formula	symmetry	case	functional	remark	electron work function [eV]
Zr₂Rh₂Au	P4/mbm	(100)-oriented surface, 7.3 Å thin film	optB86b-vdW	doubtful: the cells may differ in a second way, such as a distortion that only some of them made, so their differences needn't come from the stated change	4.07
GaSnBi	-	(110)-cut slab, about 12 Å thick, with indium in place of the outermost gallium	GGA-PBEsol	-	3.97
LaCoAl	P2₁/c	(010)-oriented surface, 8.8 Å thin film	HSE	-	3.18
Co₃CuAl₂	P3m1	(112̄0)-oriented surface, 6.5 Å thin film	GGA-PBEsol	-	4.41
Pt₁₀GeSi₄	C2/m	(110)-oriented surface, 10.7 Å thin film	r²SCAN+SOC	-	5.06
W6Ag	R-3	(10-10) surface, 10.3 Å film	r²SCAN	-	4.71
InVCGe	-	sheet	MS2	doubtful	3.90
Ta3W2Mo3	Immm	(100) surface, 8.0 Å film	r²SCAN	-	4.05
W₂Mo₁₃	P1̄	(100)-oriented surface, 10.2 Å thin film	HSE	-	3.89
WIr	-	(110)-cut slab, ~8 Å thick ({100} of the parent cubic lattice), outermost Ir replaced by Pt	GGA-PBEsol	-	4.81
Pt₄Ni₃Sn	I4/mmm	(100)-oriented surface, 9.7 Å thin film	AM05	-	4.91
RhCu	I4₁/amd	(100)-oriented surface, 11.1 Å thin film	r²SCAN	-	5.02